Simulation summary

- bare (100) facet of MgO, reaction Mg* + TaCl5(g) → [1 Ta in Mg's place, with 3 Cl adsorbed]* + MgCl2(g) at a top Mg atom (originally bonded to 5 O), 1.41 nm² surface cell: ωB97M-V//r²SCAN+rVV10 (remark: not checked against measurements) conversion energy ΔE_conv -1.97 eV
- α-Al2O3 (0001), clean surface, reaction Al* + MoF6(g) → [1 Mo in Al's place, with 3 F adsorbed]* + AlF3(g) at a top Al atom (originally bonded to 3 O), 1.37 nm² surface cell: HSE06-D3(BJ)//r²SCAN+rVV10 (remark: not checked against measurements) conversion energy ΔE_conv -4.56 eV
- clean monoclinic HfO2(-111) surface, reaction Hf* + SiBr4(g) → [1 Si in Hf's place]* + HfBr4(g) at a top Hf atom (originally bonded to 6 O), 1.31 nm² surface cell: HSE06-D3(BJ)//r²SCAN+rVV10 (remark: not checked against measurements) conversion energy ΔE_conv 1.06 eV
- α-Fe2O3 (01-12), clean surface, reaction Fe* + NbF5(g) → [1 Nb in Fe's place, with 2 F adsorbed]* + FeF3(g) at a top Fe atom (originally bonded to 5 O), 1.35 nm² surface cell: HSE06-D3(BJ)//r²SCAN+rVV10 (remark: not checked against measurements) conversion energy ΔE_conv -0.50 eV
- pristine β-Ga2O3(010), reaction Ga* + BCl3(g) → [1 B in Ga's place]* + GaCl3(g) at a top Ga atom (originally bonded to 3 O), 1.37 nm² surface cell: rev-vdW-DF2//r²SCAN+rVV10 (remark: not checked against measurements; the surface is metastable, as it has a lower form) conversion energy ΔE_conv -2.35 eV
- clean rutile SnO2(110) surface, reaction Sn* + MoF6(g) → [1 Mo in Sn's place, with 2 F adsorbed]* + SnF4(g) at a top Sn atom (originally bonded to 5 O), 1.29 nm² surface cell: rev-vdW-DF2//r²SCAN+rVV10 (remark: not checked against measurements; sensitive to the slab's thickness) conversion energy ΔE_conv -0.28 eV
- bare (100) facet of NiO, reaction Ni* + NbF5(g) → [1 Nb in Ni's place, with 3 F adsorbed]* + NiF2(g) at a top Ni atom (originally bonded to 5 O), 1.38 nm² surface cell: HSE06-D3(BJ)//r²SCAN+rVV10 (remark: not checked against measurements) conversion energy ΔE_conv 0.95 eV
- ZnO(10-10) (wurtzite, P6_3mc, bare surface), reaction Zn* + BBr3(g) → [1 B in Zn's place, with 1 Br adsorbed]* + ZnBr2(g) at a top Zn atom (originally bonded to 3 O), 1.34 nm² surface cell: ωB97M-V//r²SCAN+rVV10 (remark: not checked against measurements) conversion energy ΔE_conv -4.14 eV
- (111)-oriented bixbyite In2O3 with a clean surface, reaction In* + Al(CH3)3(g) → [1 Al in In's place]* + In(CH3)3(g) at a top In atom (originally bonded to 5 O), 1.78 nm² surface cell: RPBE//r²SCAN+rVV10 (remark: not checked against measurements) conversion energy ΔE_conv -1.77 eV
- (111)-oriented bixbyite Y2O3 with a clean surface, reaction Y* + BCl3(g) → [1 B in Y's place]* + YCl3(g) at a top Y atom (originally bonded to 5 O), 1.94 nm² surface cell: r²SCAN+rVV10 (remark: not checked against measurements) conversion energy ΔE_conv 0.80 eV
- adsorbate-free hexagonal La2O3(0001) surface, reaction La* + B(CH3)3(g) → [1 B in La's place]* + La(CH3)3(g) at a top La atom (originally bonded to 6 O), 1.20 nm² surface cell: RPBE//r²SCAN+rVV10 (remark: not checked against measurements) conversion energy ΔE_conv 4.61 eV
- clean (101) surface of anatase TiO2, reaction Ti* + 2 BF3(g) → [2 B in Ti's place, with 2 F adsorbed]* + TiF4(g) at a top Ti atom (originally bonded to 5 O), 1.55 nm² surface cell: r²SCAN+rVV10 (remark: not checked against measurements) conversion energy ΔE_conv -0.44 eV
- clean monoclinic ZrO2(-111) surface, reaction Zr* + 2 BF3(g) → [2 B in Zr's place, with 2 F adsorbed]* + ZrF4(g) at a top Zr atom (originally bonded to 6 O), 1.33 nm² surface cell: RPBE//r²SCAN+rVV10 (remark: not checked against measurements) conversion energy ΔE_conv -1.45 eV
- bare CoO(100), reaction Co* + BBr3(g) → [1 B in Co's place, with 1 Br adsorbed]* + CoBr2(g) at a top Co atom (originally bonded to 5 O), 1.42 nm² cell: r²SCAN+rVV10 (remark: not checked against measurements) conversion energy ΔE_conv -1.47 eV
- amorphous SiO2 at a free-OH density of 1.4 nm⁻², reaction Si* + ZrCl4(g) → [1 Zr in Si's place]* + SiCl4(g) at a top Si atom (originally bonded to 4 O), 1.45 nm² surface cell: RPBE//r²SCAN+rVV10 (remark: not checked against measurements; one patch of a glass that a learned potential made; the site is in a strained three-membered ring; the surface is metastable, as it has a lower form) conversion energy ΔE_conv 0.87 eV
- bare (100) facet of CaO, reaction Ca* + SiCl4(g) → [1 Si in Ca's place, with 2 Cl adsorbed]* + CaCl2(g) at a top Ca atom (originally bonded to 5 O), 1.37 nm² surface cell: r²SCAN+rVV10 (remark: not checked against measurements) conversion energy ΔE_conv -2.79 eV